Computed values

Task: estimate the LAK on r2SCAN geometries result for an O atom (bonded to 3 In at 2.04 to 2.15 Å) (the lower in coupling of 2 such) in a-InGaO (In:Ga = 3:1) (defect-free, quenched sample 6) (remark: such values missed their lab check; a learned potential made the glass; the sign means little, as η is near 1).
Answer: quadrupole coupling C_Q of ¹⁷O -4.43 MHz

Q: What does HSE06 ΔSCF on r2SCAN geometries give for Ba on Hf's site next to interstitial H in monoclinic HfO2 (P21/c) (charge -1, atom: Ba with 7 O at 2.35 to 2.62 Å and 1 H at 2.84 Å, part of the defect) (remark: such values missed their lab check, which had only other elements)?
A: The core-level Ba 3d binding-energy shift (relative to Ba on Hf's site at charge -2) is 0.34 eV.

Task: estimate the PBEsol on rescaled r2SCAN geometries result for cleavage fracture on a (100) plane decorated with Sc_Mo substitutional defects in molybdenum (Im-3m) (2.52 Sc per nm² or 1 per 4 primitive cells of the plane, neutral cell, cut between atomic planes 1.58 Å apart) (remark: not checked against measurements; may be of another magnetic state).
Answer: change in the rigid work of separation per Sc atom (from the pure crystal's) -1.53 eV, peak traction (in rigid separation, estimated at r2SCAN's peak opening) 39.1 GPa and relative change in the peak traction (from the pure crystal's, estimated at r2SCAN's peak opening) -7.4 %

Task: estimate the r2SCAN with a full core hole result for an O atom (neighbours Ga at 1.83 Å (which has 4 O), Ga at 1.87 Å (4 O), Ga at 1.87 Å (4 O)) in amorphous In-Ga oxide (In:Ga = 1:5) (defect-free, quenched sample 8, 1 eV broadening, energy scale calibrated to ZnO's measured peak) (remark: not checked against measurements; a learned potential made the glass).
Answer: peak cross-section of the O K-edge absorption (the only peak) 1.15 Mb

Q: What does HSE06 on r2SCAN geometries give for Si on P's site at the Al core of the 30° Shockley partial in AlP (F-43m) (Burgers vector 1/6⟨112⟩, line along ⟨110⟩, glide plane (111), core structure: glide set, with its core atoms paired along the line, one defect per 15.5 Å of line) (remark: the same calculation in r2SCAN missed its lab check in Si; includes the potential of a charged line, which depends on the cell)?
A: The binding energy to the dislocation (positive if they attract, Fermi level 55% of the way up the gap, charge +1 at the core and -1 in the bulk) is 0.96 eV, the binding energy to the dislocation (positive if they attract, charge +1) is 2.59 eV and the binding energy to the dislocation (positive if they attract, charge -1) is 0.18 eV.

Task: estimate the r2SCAN+rVV10//rev-vdW-DF2 result for the dissociation of adsorbed WO2Cl2 into adsorbed WO2Cl and Cl on W-covered, Si-terminated tetragonal WSi2(112) (18.5 W nm⁻²) (1.24 nm² cell) (remark: the same calculation in rev-vdW-DF2 missed its lab check on clean surfaces' barriers; the surface itself rearranges; the layer is metastable).
Answer: energy of the transition state relative to the gas-phase reactant -8.13 eV

Q: What does r2SCAN+rVV10 give for (La, V) co-doped monoclinic HfO2 (P21/c) with 9.38% La and 9.38% V on the cation sites (stress-free, one quasi-random Hf26La3V3O64 cell)?
A: The mean Born effective charge of La is 4.30 e, the mean Born effective charge of Hf is 5.25 e, the mean Born effective charge of V is 5.50 e and the mean Born effective charge of O is -2.59 e.

Task: estimate the PBEsol on HSE06 geometries result for Ge on Si's site next to vanadium (V, which isn't a vacancy) on Si's site in 4H-SiC (P63mc) (4H polytype, charge 0, spin 1/2, on the hexagonal site of Si and the quasi-cubic site of Si, about Cs symmetry, nucleus: V with 4 C at 1.95 to 1.98 Å, part of the defect and with the most spin).
Answer: net spin on the atom (in its Voronoi cell) 0.902 electrons